DFT results

Compound & Space group & System & Theory & Result \\
\hline
tetragonal LuOI(001) slab & P4/nmm & - & band alignment in G0W0 (on r2SCAN's bands) & ionization energy (G0W0) 7.68 eV; G0W0 electron affinity of the most stable surface 2.53 eV \\
Pd(100)|NiO|NiO|NiO at +1.8% strain & - & - & our DFT code (r2SCAN) & work function W 3.82 eV; E$_{order}$ 125 meV; film stress -8.18 N/m; work of separation per unit area 1.44 J/m^2 \\
layer of Ga$_{19}$In$_{17}$N$_{36}$ 10 nm thick containing barium impurities & - & - & VASP (PBE+U) & defect level above the VBM 1.001 eV; electron capture barrier ΔE$_b$ 0.0331 eV; log10 SRH carrier lifetime -9.88 s; decimal logarithm of the internal quantum efficiency at 10 amperes per square centimetre -2.48 % \\
orthorhombic Cs$_2$Li$_5$Pt$_{10}$ & Amm2 & - & DFT-r2SCAN & magnetization M 0.00 μ_B/atom \\
orthorhombic SrMgH$_4$ & Cmc2$_1$ & - & rev-vdW-DF2 & calculated E$_g$^dir 3.26 eV \\
WSe$_2$ doped to 10^17.1 cm⁻³ with niobium, grown at 600 °C in 10^−3.5 bar of hydrogen with the anion chemical potential a fraction 0.3 of the way from the anion-poor to the anion-rich limit, and subsequently annealed at 425 °C & - & - & our DFT code (r2SCAN) & log10 p (cm^-3) 17.02; chemical-potential supersaturation -1.15 eV \\
Ga-doped Si (1.5×10¹³ cm⁻³) under +0.42% strain & - & - & effective-mass theory with HSE06 parameters and dopant level, in ionisation statistics & carrier freeze-out temperature 53.3 K \\
CaY2Pd & Pnma & - & DFT-r2SCAN & ρ 4.62 g cm⁻³; decomposition energy ΔE$_d$ (compound minus competing phases) 52 meV per atom; E$_{coh}$ per atom 4.03 eV atom⁻¹; electronic DOS g(E$_F$) 0.79 per eV per atom \\
SnSi2O6 & C2 & - & DFT-r2SCAN & calculated band gap 4.09 eV \\
tetragonal SnF$_2$(101) slab & - & against: Si & band alignment in G0W0 (on r2SCAN's bands) & ionization energy (G0W0) 7.45 eV; depth of the G0W0 quasiparticle conduction band edge below the vacuum level 1.83 eV; G0W0 electron injection barrier from Si at the most stable facet 2.79 eV; G0W0 valence band offset E$_v$(Si) − E$_v$(material) for the most stable surface 1.51 eV; G₀W₀ limiting barrier height for carriers from silicon 1.51 eV \\
sulvanite-type Cu$_3$TaS$_4$ & - & gap: HSE06 & the Bethe-Salpeter equation (on r2SCAN's bands, from HSE06's gap) & excitation energy of the lowest bright exciton (using the HSE06 band gap) 3.13 eV \\
monoclinic LuCCl & C2/m & compare: mixture & PBE against the same mixture & E(compound) − E(competing-phase mixture) in DFT-PBE 99 meV per atom \\
monoclinic YGeBr$_2$Cl$_3$(10$\bar{2}$) slab & P2$_1$/m & - & r2SCAN+D4 & E$_{surf}$ 0.12 J/m^2 \\
CuGaSe2, doped with 10^19 cm⁻³ Li, grown at 600 °C with anion share 1 and copper share 1 & - & - & HSE (33% exact exchange) defect energies with mass action & log10 of the compensating charge density in e/cm³ 15.83; chemical-potential supersaturation -0.405 eV \\
CHA-type AlPO4 with Mg and a proton & - & - & r2SCAN-D4 geometry with tabulated atomic radii & pore-limiting diameter (PLD) 3.4 Å \\
rhombohedral LuAlO$_3$ & R3c & - & r2SCAN+rVV10 & enthalpy of formation -3.63 eV atom⁻¹ \\